First-principles data

- HgP₄ in P2₁/c, #14, (010)-oriented surface, 10.4 Å slab: DFT (LDA) electron affinity 4.69 eV
- Ta₂VCo₆Ni₃ in R3m, #160: DFT (PBEsol) density of states within about 0.4 eV of the Fermi level 0.836 states/eV per atom, spin polarisation near the Fermi level -15.68 %, largest spin moment on one atom 0.346 μB, energy of mixing from VCo2Ni and TaCo2Ni in the R-3m structure 14.73 meV/atom
- HgZn₄S₃Se₂ in Cm, #8, neutral Se(S) (site 3 of 3), 30-atom host supercell: PBE0 calculated widest gap near the Fermi level 1.991 eV, calculated gap between filled and empty levels 1.991 eV
- CaAg in Cmcm, #63, (010)-oriented surface, 17.1 Å slab: DFT (PBE) mean distance to the nearest neighbour 3.028 Å, distance between the film's outermost nuclei 14.51 Å, shortest distance between two atoms 2.872 Å
- Na2BrCl in P4/mmm: SevenNet-l3i5 (machine-learned potential) bulk modulus 21 GPa
- Pb3GeSn2 in Imm2: DFT (r2SCAN) density of states within about 0.2 eV of the Fermi level 0.158 states/eV per atom
- VSnSe₄ in P2/m, #10, 2D slab, 1L nanosheet: DFT (LDA) magnetic moment 0.13 μB per atom
- lutetium trifluoride in P3̄m1, #164: HSE06@PBE calculated smallest direct gap 10.14 eV
- Hf₃SSe₅ in Cm, #8, 2D slab, 1L nanosheet: PBE+D3(BJ) formation energy -1.28 eV per atom
- NaBiS2 in Fdd2, (100) surface, 10.2 Å film: PBE+D3(BJ) electron affinity 3.89 eV
- Na₆MnCl₈ in Fm3̄m, #225: PBE+U largest spin moment on one atom 4.639 μB
- TiSnO₄ in I4̄m2, #119, (100)-oriented surface, 3.8 Å slab: MACE-MPA-0 (machine-learned potential) surface energy 0.53 J/m²
- MgHf2O5 in Cmcm: MACE-MPA-0 (machine-learned potential) volume 13.6 Å³ per atom
- NiCu₅ in C2/m, #12: RPBE density of states within about 0.2 eV of the Fermi level 0.435 states/eV per atom
- MgSn₅O₆ in Pm, #6: PBE+D3(BJ) mean spacing of the layers 4.734 Å
- AuCu₂Sn₃ in C2/m, #12, (110)-oriented surface, 4.1 Å slab: DFT (PBEsol) work function 4.38 eV